Calculations on the band of the antisymmetric Mo-Cl stretch of Cl bonded to Mo (the lower in wavenumber of 2 such; one mode per cell) at the reacting site before the step O-MoCl4* + NH3 → O-MoCl3(NH2)* + HCl (earlier: MoCl5 binds at O-H and loses Cl as HCl) on low-cristobalite SiO2(101) (single-silanol coverage: 4.9 nm⁻²) (1.6 nm² cell) with r2SCAN+rVV10 yield an average bond length for the stretching mode of 2.293 angstrom and a longitudinal interatomic force constant (Cartesian IFC) of the bond of 11.0 eV/Å². With GGA-PBEsol, we obtain for the band of the Al-O stretch of OH bonded to Al (the highest in wavenumber of 3 such; one mode per cell) on amorphous Al2O3 with 7.2 OH per nm² (1.1 nm² cell) (remark: one small patch, and a learned potential made the glass) an average bond length for the stretching mode of 1.727 angstrom. Calculations on the band of the Si-Cl stretch of Cl bonded to Si (one mode per cell) at the reacting site after the step SiH2Cl2(g) → SiH2Cl* + Cl* (at neighbouring atoms of two dimers in one row (bare Ge and bare Ge)) on H/Si(001)-(2×1) (fully covered apart from the reacting sites) (2.4 nm² cell) with GGA-PBEsol (remark: the product may have lower forms) yield an average bond length for the stretching mode of 2.057 angstrom. With rev-vdW-DF2, we obtain for the band of the N-H stretch of NH bonded to Al and Hf (one mode per cell) at the reacting site after the step N-H* + Hf(NMe2)4 → N-Hf(NMe2)3* + HNMe2 on AlN(10-10), with one NH2 on each top Al and one H on each top N (0.9 nm² cell) (remark: the product may have lower forms) an average bond length for the stretching mode of 1.033 angstrom. With GGA-PBEsol, we obtain for the band of the Si-Si stretch of SiH3 bonded to Si (mixed with the motion of the slab's own bonds; one mode per cell) at the reacting site after the step SiH4(g) → SiH3* + H* (at the two atoms of one dimer (bare Si and bare Si)) on clean Si0.75Ge0.25(001)-2×1 (2.4 nm² cell) (remark: the product may have lower forms) an average bond length for the stretching mode of 2.338 angstrom. Calculations on the band of the O-H stretch of OH bonded to Ga (one mode per cell) at the reacting site after the step H2O(g) → OH* + H* (at two bonded surface atoms (bare Ga and bare N)) on clean GaN(10-10) (1.3 nm² cell) with r2SCAN+rVV10 (remark: the product may have lower forms) yield an average bond length for the stretching mode of 0.965 angstrom and a longitudinal interatomic force constant (Cartesian IFC) of the bond of 48.6 eV/Å². With GGA-PBEsol, we obtain for the band of the Si-N stretch of NH2 bonded to Si (mixed with the motion of the slab's own bonds; skeletal bend at Si bonded to four N; 9 modes per cell) on β-Si3N4(0001) with 6.0 NH2 and 6.0 NH per nm² (1.5 nm² cell) an average bond length for the stretching mode of 1.732 angstrom. Calculations on the band of the antisymmetric Hf-O stretch of OH bonded to two Hf (mixed with the skeletal bend at Hf bonded to N and six O; 4 modes per cell) on aminated monoclinic HfO2(001), with 3.8 bridging NH2 and 3.8 bridging OH per nm² (1.1 nm² cell) with r2SCAN+rVV10 yield an average bond length for the stretching mode of 2.147 angstrom and a longitudinal interatomic force constant (Cartesian IFC) of the bond of 4.7 eV/Å². Calculations on the band of the symmetric C-H stretch of CH3 bonded to three Ru (one mode per cell) at the reacting site before the step Me* + H* → CH4 (earlier: CH4 dissociates at a bond to H) on pristine Ru(0001) slab (1.0 nm² cell) with GGA-PBEsol yield an average bond length for the stretching mode of 1.141 angstrom. With rev-vdW-DF2, we obtain for the band of the Ge-O stretch of OH bonded to Ge (3 modes per cell) at the reacting site before the step O-H* + SiMe3(NMe2) → O-SiMe3* + HNMe2 on Ge(100)-(2×1) with 0.5 ML OH and 0.5 ML H (one of each on every dimer, OH all on one side of the row) (1.3 nm² cell) an average bond length for the stretching mode of 1.823 angstrom.